Computed values

vacancy-mediated diffusion of substitutional Sn paired with a vacancy on the Ni sublattice along the Σ3 (112)[1$\bar{1}$0] symmetric tilt boundary of CsCl-type NiAl | r²SCAN (remark: not checked against measurements) | segregation energy referenced to the identical defect in bulk NiAl (negative values favor segregation): -1.30 eV